Computed values

TiPtTe4 (P-3m1), Sb substituting for Pt, 1 in 4 | r2SCAN+D3(BJ) | density of states N(E) averaged over approximately EF ± 0.4 eV 0.463 states/eV per atom
Pt3TeSSe4 (P3m1), neutral vacant S site (Va_S), supercell of 36 atoms | r2SCAN+D3(BJ) | density of states N(E) averaged over approximately EF ± 0.4 eV 0.244 states/eV per atom
AlW2Ti2C3 (P-6m2) | PET-MAD-S 1.6 (machine-learned potential) | GH 123.2 GPa | Hill-averaged Young's modulus 309.1 GPa | C11 362.4 GPa | C12 125.0 GPa | C13 137.1 GPa | C33 367.3 GPa
GaAlFe6Si4 (P6/mmm) | DFT-PBEsol | density 5.773 g/cc | mean nearest-neighbour (NN) spacing 2.369 Å | unit-cell parameter a 4.896 Å | c lattice constant 7.541 Å | mean bond length at the Ga site for 6-fold coordination 2.448 Å | mean bond length at the Al site for 6-fold coordination 2.448 Å
CuZr4Sc (P4/mmm) | hybrid DFT (HSE06) | calculated energy gap 0.00 eV
Bi2Si3O9 (P63/m) | DFT-PBEsol | E_form -2.32 eV/atom
Ir5Pt (Cmmm), (100) surface, 7.7 Å film | DFT-PBEsol | surface formation energy 3.14 J/m^2
VTi2WC4 (R3m), (11-20) surface, 4.5 Å thick film | SOGGA (remark: doubtful: it includes the strain energy of another functional's geometry) | surface formation energy 3.71 J/m^2
ordered Sn0.5Ge0.25Si0.25 (P-3m1), neutral vacant Ge site (Va_Ge), supercell of 32 atoms | hybrid DFT (HSE06) | density of states N(E) averaged over approximately EF ± 0.4 eV 0.235 states/eV per atom
InAl2NP2 (Imm2), (100) surface, 9.4 Å film | r2SCAN+D4 | surface formation energy 1.14 J/m^2
Pd2CaPAs (I4mm), Si substituting for As (Si_As), 1 of 9 replaced | DFT (r2SCAN) | substitution energy -0.28 eV
MnMo2V6 (C2/m), (0 1 0) surface, 8.5 Å thick film | MS-B86bl (remark: doubtful: it includes the strain energy of another functional's geometry) | surface formation energy 2.80 J/m^2
In3Te2, (11-20) film, thickness of about 9 Å, with substitution of the outermost In by Sc | DFT (LDA) | calculated energy gap 0.45 eV
ZnIn2S4 (R3m), sheet, 2 layers | r2SCAN+D4 (remark: doubtful) | E_vac − EF 3.52 eV
IrCo4 (I4/m) | DFT (r2SCAN) | density of states N(E) averaged over approximately EF ± 0.2 eV 0.748 states/eV per atom | spin polarization near the Fermi level -61.19 % | largest single-site spin moment (m_max) 1.986 Bohr magnetons
LiRh4GaO8 (F-43m), neutral Rh-on-Ga antisite, 56-atom cell | hybrid DFT (HSE06) | calculated largest gap near EF 2.134 eV | calculated energy gap between occupied and unoccupied states 0.000 eV | total magnetic moment per cell 2 Bohr magnetons | largest single-site spin moment (m_max) 1.861 Bohr magnetons